La6SeSO6 (R3)
functional: B3LYP
remark: doubtful: it includes the strain energy of another functional's geometry
alloy formation enthalpy from the R-3 parent compounds La3SO3 and La3SeO3: 2.723 meV atom⁻¹